Simulation summary

compound; system; method; remark; result
m-HfO2; carbon–sulfur defect pair (CO–SO), charge +1, spin 1/2, on the O site with 3 Hf at a mean 2.08 Å and the O site with 3 Hf at a mean 2.08 Å, about C1 symmetry, nucleus: S with 1 C at 1.72 Å and 4 Hf at 2.42 to 3.06 Å, part of the defect, 1.72 Å from the atom with the most spin; HSE06; -; "quadrupole coupling eQVzz/h of ³³S -22.4 MHz; field-gradient asymmetry η 0.48; net spin on the atom (in its Voronoi cell) 0.110 electrons; net p spin on the atom (in its PAW sphere) 0.046 electrons; net d spin on the atom (in its PAW sphere) 0.016 electrons"
C2H4 adsorbed on a free monolayer of h-BN; coverage 0.74 per nm², intact; r2SCAN+rVV10; -; "net Bader charge on the adsorbate 0.00 e; vacuum level shift on adsorption 0.00 eV"
SiH3N(CH3)2 adsorbed on Ru/Si-terminated CsCl-type RuSi(110) precovered with 6.2 CO per nm²; 0.97 nm² cell; rev-vdW-DF2; "the surface itself rearranges; an adsorbed state may be short-lived"; longest Si-H bond length within the adsorbate 1.74 Å
single W adatom on the Ru_0.75Ir_0.25 top layer of Ru(0001); -; PBEsol; "the same calculation in r2SCAN+rVV10 missed its lab check on metal adatoms; the added element's arrangement is assumed"; adsorption energy from the free atom (negative if bound) -7.550 eV
Hf-site Si near the a-HfO2/a-In3GaZn2O8 interface; interface 1, depth 2.5 Å into a-HfO2, 8 oxygen neighbors; HSE06; one site in one model; "net spin moment (charge state +1) 1 μB; length of the Si atom's shortest bond, to O (charge state +1) 1.622 Å; intrinsic atomic orbital (IAO) charge of the Si atom (charge state +1) 1.66 e; largest Hirshfeld spin of one atom, on O (charge state +1) 0.56 μB"
cyclo-CH2CH2CH2CH2CH2CH adsorbed on Rh(100); -; optB88-vdW//rev-vdW-DF2; the same calculation in rev-vdW-DF2 missed its lab check; formation energy (against CH4(g) and H2(g)) 3.51 eV
reaction Ti(CH3NCH2)* → Ti* + CH3NCH2* on Si/Ti-terminated C54-TiSi2(131) (axes a < b < c); -; rev-vdW-DF2; "this method missed its lab check; no saddle was found on the path"; energy of the proposed path's top above the adsorbed reactant 0.70 eV
unsupported w-AlN(0001) film (P6_3mc, 6 cation layers); 2×2 in-plane supercell, A = 33 Å², 1 OH⁻ added to the positive termination and an equal number of H⁺ to the negative one; PBEsol on r2SCAN+rVV10 geometries; "not checked against measurements; unsure, as the film's gap is nearly or fully closed in r2SCAN+rVV10; includes the effect of the field from its faces' net charge; it may have no barrier to the lower form; only metastable"; "excess energy per surface area (mean of both faces, relative to the crystal and free H2O at 0 K) 2.225 J/m²; energy relative to the bulk wurtzite (P63mc) phase and free H2O at 0 K 385.7 meV per cation"